Q: What does PET-OMat-S (machine-learned potential) give for Ti$_4$MoIr$_3$ (space group I4/mmm)?
A: The shear modulus (Hill average) is 84.88 GPa, the Young's modulus (Hill average) is 224.3 GPa, the elastic constant C11 is 330.0 GPa, the elastic constant C12 is 142.2 GPa, the elastic constant C13 is 148.4 GPa and the elastic constant C33 is 348.8 GPa.

Task: estimate the PET-OMAD-S (machine-learned potential) result for SrCaPd$_2$In$_4$Si$_2$ (space group C2).
Answer: shear modulus (Hill average) 30.19 GPa, Young's modulus (Hill average) 78.88 GPa, Poisson's ratio (Hill average) 0.306, longitudinal speed of sound in a polycrystal 4.061 km/s, transverse speed of sound in a polycrystal 2.146 km/s and elastic Debye temperature 256.1 K

Task: estimate the PET-MAD-S 1.6 (machine-learned potential) result for La$_8$Au$_2$Ag (space group C2/m).
Answer: shear modulus (Hill average) 9.89 GPa, Young's modulus (Hill average) 26.77 GPa, Poisson's ratio (Hill average) 0.354, longitudinal speed of sound in a polycrystal 2.365 km/s, transverse speed of sound in a polycrystal 1.124 km/s and elastic Debye temperature 119.7 K

Task: estimate the DFT (r2SCAN) result for CsTlIn$_2$Cl$_4$ (space group P2/m).
Answer: shear modulus (Hill average) 5.60 GPa, Young's modulus (Hill average) 15.35 GPa, Poisson's ratio (Hill average) 0.371, longitudinal speed of sound in a polycrystal 2.556 km/s and transverse speed of sound in a polycrystal 1.157 km/s

Q: What does PET-MAD-S 1.6 (machine-learned potential) give for Ba3Cd4Ge2 (space group C2/m)?
A: The shear modulus (Hill average) is 22.18 GPa, the Young's modulus (Hill average) is 54.78 GPa, the Poisson's ratio (Hill average) is 0.235, the longitudinal speed of sound in a polycrystal is 3.296 km/s, the transverse speed of sound in a polycrystal is 1.940 km/s and the elastic Debye temperature is 202.6 K.

Task: estimate the PET-OMat-S (machine-learned potential) result for Pt$_2$Co$_5$Ni$_3$ (space group P3m1).
Answer: shear modulus (Hill average) 89.58 GPa, Young's modulus (Hill average) 234.2 GPa, elastic constant C11 354.4 GPa, elastic constant C12 150.0 GPa, elastic constant C13 118.5 GPa and elastic constant C33 344.5 GPa

Q: What does PET-OMat-S (machine-learned potential) give for Pb$_2$FeH$_6$ (space group Fm$\bar{3}$m)?
A: The shear modulus (Hill average) is 7.56 GPa, the Young's modulus (Hill average) is 21.63 GPa, the elastic constant C11 is 80.56 GPa, the elastic constant C12 is 37.65 GPa, the elastic constant C44 is 3.08 GPa and the Poisson's ratio (Hill average) is 0.431.

Task: estimate the MACE-MPA-0 (machine-learned potential) result for SnAu$_2$InBi (space group P3m1).
Answer: shear modulus (Hill average) 6.51 GPa, Young's modulus (Hill average) 18.45 GPa, elastic constant C11 71.28 GPa, elastic constant C12 46.08 GPa, elastic constant C13 27.67 GPa and elastic constant C33 33.40 GPa

Q: What does SevenNet-0 (machine-learned potential) give for Zn$_2$Hg$_2$Se$_3$S (space group Pm)?
A: The shear modulus (Hill average) is 15.06 GPa, the Young's modulus (Hill average) is 40.93 GPa, the Poisson's ratio (Hill average) is 0.359, the longitudinal speed of sound in a polycrystal is 3.282 km/s, the transverse speed of sound in a polycrystal is 1.540 km/s and the elastic Debye temperature is 173.8 K.

Q: What does GFN1-xTB (tight binding) give for Ga4As3Sb (space group P-4m2)?
A: The shear modulus (Hill average) is 23.61 GPa, the Young's modulus (Hill average) is 62.20 GPa, the elastic constant C11 is 87.24 GPa, the elastic constant C12 is 38.33 GPa, the elastic constant C13 is 44.42 GPa and the elastic constant C33 is 82.26 GPa.

Q: What does PET-OMat-S+D3(BJ) (machine-learned potential) give for In2Ga2AlSb5 (space group C222)?
A: The shear modulus (Hill average) is 22.90 GPa, the Young's modulus (Hill average) is 59.00 GPa, the highest zone-centre vibration of the computed cell is 313.1 cm⁻¹, the energy relative to the I-4m2 order is -0.902 meV/atom, the Poisson's ratio (Hill average) is 0.288 and the Vickers hardness (empirical estimate) is 3.457 GPa.

Task: estimate the PET-OMat-S (machine-learned potential) result for PdAgZnTl (space group F$\bar{4}$3m).
Answer: shear modulus (Hill average) 3.95 GPa, Young's modulus (Hill average) 11.67 GPa, elastic constant C11 84.51 GPa, elastic constant C12 82.83 GPa, elastic constant C44 9.53 GPa and Poisson's ratio (Hill average) 0.477